Computed values

With r²SCAN+U, we obtain for monoclinic MnOF$_2$ (space group Cc, monoclinic) a largest local moment of 2.31 μB, a saturation magnetization of 0.00 T and a min(E$_{non}$-FM) − E$_{FM}$ of -3.6 meV per magnetic atom.

Calculations on the (001) surface of tetragonal ThNCl (space group P4/nmm, tetragonal) with r²SCAN+D4 yield a valence band maximum below the vacuum level of 6.03 eV.

With r²SCAN+U, we obtain for monoclinic Mn$_4$SrO$_5$ (space group C2, monoclinic) an E$_{form}$ of -2.13 eV/atom.

With DFT (r2SCAN), we obtain for cubic Cd$_2$PdRh (space group Fm$\bar{3}$m, cubic) a magnetic moment of 0.00 Bohr magnetons per atom.

With DFT (r2SCAN), we obtain for KRuF6 (space group R-3) a density ρ of 3.64 g/cm3, an E$_{compound}$ − E$_{competing}$ phases of -166 meV/atom and an E$_{coh}$ per atom of 3.94 eV/atom.

With r²SCAN+U, we obtain for orthorhombic CrFeNiO$_4$ (space group Imma, orthorhombic) a density ρ of 5.33 g/cm3 and an E$_{compound}$ − E$_{competing}$ phases of -27 meV/atom.

With r²SCAN+U+rVV10, we obtain for triclinic CrLuF$_5$ (space group P$\bar{1}$, triclinic) a largest local moment of 3.02 μB, a saturation magnetization of 0.00 T and a min(E$_{non}$-FM) − E$_{FM}$ of -1 meV per magnetic atom.

With DFT (r2SCAN), we obtain for AgMn(SeO3)2 (space group P21/c) a largest local moment of 3.32 μB, a saturation magnetization of 0.00 T and a min(E$_{non}$-FM) − E$_{FM}$ of -7 meV per magnetic atom.

With r²SCAN+rVV10, we obtain for monoclinic CuAgSe (space group C2/m, monoclinic) an E$_{form}$ of -0.10 eV/atom.

Calculations on Tl2ThCl6 (space group Fm-3m) with DFT (r2SCAN) yield a volume per atom of 31.6 Å³/atom.

Calculations on orthorhombic RhTc$_3$ (space group Pmmn, orthorhombic) with DFT (r2SCAN) yield a volume per atom of 14.0 Å³/atom.

With HSEsol, we obtain for tetragonal Al$_2$SrS$_4$ (space group I$\bar{4}$, tetragonal) a calculated energy band gap of 4.95 eV.